* Co₆MoTa (space group P4/mmm): LDA (remark: doubtful) net magnetic moment μ 0.00 Bohr magnetons per atom
* Ba₂N (space group R3̄m), pressurized to 2 GPa: revPBE average DOS within approximately ±0.2 eV of the Fermi level 0.652 states/eV per atom, Fermi-surface average of vF 2.772 10⁵ m/s
* AgFeInPd (space group F4̄3m), pressurized to 2 GPa: PBE theoretical bandgap 0.00 eV
* galena (PbS) (space group Fm-3m): B3PW91 theoretical bandgap 1.35 eV; vs observed: band gap = 0.4 eV (galena)